Calculated properties

According to HISS + transition-state theory with a kT/h prefactor, a regular Hf-O bond near the interface of amorphous HfO2 on amorphous SiO2 (2.1 Å into the amorphous HfO2 from interface 1, total charge 0, reaction: among the atoms of Hf-O + NH3, a step that breaks Hf-O, Hf-O, Hf-O, Hf-O, Hf-O, Hf-O, Hf-O and N-H and forms Hf-O, Hf-N, Hf-O and O-H) (remark: one path at one site in one model; a more direct path may be much lower; an end point may not be fully relaxed; more than one step, with one saddle converged; not checked against measurements) has a log₁₀ of the forward reaction rate (s⁻¹) including zero-point energy at 125 °C of -20.0 and a log₁₀ of the forward reaction rate (s⁻¹) including zero-point energy at 400 °C of -6.3. According to transition-state theory on rev-vdW-DF2//r2SCAN+rVV10, the reaction [CH3O]* + Ru(EtCp)(dmpd) → dmpd* + [CH3O]Ru(EtCp) (Ru(EtCp)(dmpd) = (2,4-dimethylpentadienyl)(ethylcyclopentadienyl)ruthenium) at a full inhibitor layer of trimethoxy(propyl)silane (bound by Si(nPr)(OMe)3 → SiC5H13O2* + CH3O*; 1.7 per nm²), less one molecule per cell, on bare TiN(100) slab (1.78 nm² cell, gas at 10 Pa) (remark: not checked against measurements; from a constrained structure, not a true saddle; its electronic state is in doubt; with estimated vibrations) has a log10(net TOF / s⁻¹) at 150 °C, without competing reactions of -21.1, a log10(net TOF / s⁻¹) at 250 °C, without competing reactions of -16.9 and a log10(net TOF / s⁻¹) at 350 °C, without competing reactions of -14.2. At the B2GP-PLYP-D3(BJ)//ωB97X-D3(BJ) level, the gas-phase dissociative ionization e⁻ + NEtMe → NEt + CH3⁺ + 2 e⁻ (parent molecule: ethylmethylaminyl radical) (remark: not checked against measurements) shows a 0 K thermochemical threshold energy of 12.82 eV. At the ωB97M-V//r2SCAN+rVV10 level, an inhibitor layer of benzotriazole (bound by benzotriazole + NH2* → C6H4N3* + NH3) on amorphous Si<sub>3</sub>N<sub>4</sub> with surface densities of 4.3 NH<sub>2</sub> and 4.3 NH per nm² (1.16 nm² cell) (remark: r2SCAN+rVV10 missed its lab check on layers' densities and losses; one patch of a glass that a learned potential made; the slab has a lower form) shows a reaction energy per additional molecule on increasing the coverage from 0 to 0.9 nm⁻² of -0.54 eV, a reaction energy per additional molecule on increasing the coverage from 0.9 to 1.7 nm⁻² of -0.45 eV, a reaction energy per additional molecule on increasing the coverage from 1.7 to 2.6 nm⁻² of -0.22 eV, a reaction energy per additional molecule on increasing the coverage from 2.6 to 3.4 nm⁻² of -0.09 eV and a reaction energy per additional molecule on increasing the coverage from 3.4 to 4.3 nm⁻² of 0.22 eV. According to HISS, F_O in a-InGaZnO<sub>4</sub> (at an O site originally bonded to Ga at 1.89 Å, Zn at 2.02 Å, In at 2.18 Å) (remark: a learned potential made the glass; not checked against measurements; one site in one model) has a V_O filling energy per ½F<sub>2</sub> (charge 0 vacant, +1 occupied, ε<sub>F</sub> at the CBM, negative if energy is released) of -5.25 eV and a V_O filling energy per ½F<sub>2</sub> (charge +2 vacant, +1 occupied, ε<sub>F</sub> at the CBM, negative if energy is released) of -5.66 eV. At the RPBE//rev-vdW-DF2 level, c-CH<sub>2</sub>CH<sub>2</sub>CH<sub>2</sub>CH<sub>2</sub>CH<sub>2</sub>CH/Co(0001) (remark: the same calculation in rev-vdW-DF2 missed its lab check) shows a formation energy w.r.t. CH<sub>4</sub>(g) + H<sub>2</sub>(g) of 6.26 eV. According to B2GP-PLYP-D3(BJ)//ωB97X-D3(BJ), the gas-phase dissociative electron attachment e⁻ + In(vinyl) → In + C2H3⁻ (remark: not checked against measurements) has a 0 K thermochemical threshold energy of 2.02 eV. According to PBE0-D3(BJ)//ωB97X-D3(BJ), the gas-phase dissociative electron attachment e⁻ + MoCp(OH)2 → MoCp(OH)⁻ + OH (remark: not checked against measurements; a ground state's spin is unsure) has a 0 K thermochemical threshold energy of 3.38 eV.